DFT results

DFT (PBEsol) gives WCo (space group P4/mmm, No. 123) a Debye temperature from elastic wave velocities of 417.2 K.

DFT (r2SCAN) predicts that calcium ferrite-type SrSc₂O₄ has a formation energy per atom of -3.66 eV per atom.

PET-MAD-S 1.6 (machine-learned potential) predicts that Ir2CuZn (space group P4mm) (remark: without LO-TO splitting) has a maximum zone-center phonon frequency (no LO-TO splitting) of 230 cm⁻¹.

r2SCAN+SOC gives InGa₂BAs₃P (space group Cm, No. 8) a formation energy per atom of -0.20 eV per atom.